GaZnSbTe (space group #31) | r2SCAN+rVV10 | modulus of rigidity: 29 GPa | Young's modulus E: 75 GPa
MnTaSb (space group #216) | DFT (r2SCAN) | modulus of rigidity: 79 GPa | Young's modulus E: 199 GPa
Au₂LuCsSb₂ (space group #194) | DFT (r2SCAN) | modulus of rigidity: 18 GPa | Young's modulus E: 47 GPa
Rb2Lu2Ti3O10 (space group P21/c) | DFT (r2SCAN) | modulus of rigidity: 51 GPa | Young's modulus E: 130 GPa
Ir₂SrAs₂ (space group #154) | r2SCAN+rVV10 | modulus of rigidity: 38 GPa | Young's modulus E: 103 GPa
In₄GeTe₄ (space group #164) | r2SCAN+rVV10 | modulus of rigidity: 15 GPa | Young's modulus E: 36 GPa
Mg₃Ag₄TeO₈ (space group #166) | DFT (r2SCAN) | modulus of rigidity: 38 GPa | Young's modulus E: 104 GPa
AlB2-type MnB2 (space group P6/mmm) | r2SCAN+rVV10 | modulus of rigidity: 169 GPa | Young's modulus E: 396 GPa
Li₃RbCs₃Te₃ (space group #129) | DFT-PBEsol | modulus of rigidity: 7 GPa | Young's modulus E: 17 GPa
Li2Sn2TeSe2 (space group R-3m) | r2SCAN+rVV10 | modulus of rigidity: 25 GPa | Young's modulus E: 63 GPa
1T-TiSeS | r2SCAN+rVV10 | modulus of rigidity: 27 GPa | Young's modulus E: 65 GPa
ordered Mg₀.₅Hg₀.₅Te (space group #160) | r2SCAN+rVV10 | modulus of rigidity: 13 GPa | Young's modulus E: 35 GPa
RhInLi₂F₈ (space group #18) | DFT (r2SCAN) | modulus of rigidity: 40 GPa | Young's modulus E: 104 GPa
PtSrO₃ (space group #62) | DFT (r2SCAN) | modulus of rigidity: 41 GPa | Young's modulus E: 106 GPa
Co₃CsO₆ (space group #193) | DFT (r2SCAN) | modulus of rigidity: 28 GPa | Young's modulus E: 76 GPa
Cr₄O₅F₂ (space group #20) | r2SCAN+U+rVV10 | modulus of rigidity: 54 GPa | Young's modulus E: 137 GPa
InSb4Te7 (space group P-3m1) | r2SCAN+rVV10 | modulus of rigidity: 17 GPa | Young's modulus E: 43 GPa
NiTiTeO6 (space group P-31c) | r2SCAN+U | modulus of rigidity: 72 GPa | Young's modulus E: 185 GPa
Ni2Pd4Zn5Sb2 (space group R-3m) | DFT (r2SCAN) | modulus of rigidity: 28 GPa | Young's modulus E: 71 GPa
Zr₂O₂SeS (space group #99) | r2SCAN+rVV10 | modulus of rigidity: 88 GPa | Young's modulus E: 226 GPa
W₂Zr₇Sc₃N₁₂ (space group #12) | DFT (r2SCAN) | modulus of rigidity: 155 GPa | Young's modulus E: 389 GPa
ZrHf₂InRb₃CsSbO₁₂ (space group #1) | DFT-PBEsol | modulus of rigidity: 27 GPa | Young's modulus E: 71 GPa
In₁₁Ni₉RbCs (space group #164) | r2SCAN+rVV10 | modulus of rigidity: 30 GPa | Young's modulus E: 73 GPa
Ta₂Ti₂Pd₃O₁₂ (space group #12) | r2SCAN+U | modulus of rigidity: 101 GPa | Young's modulus E: 266 GPa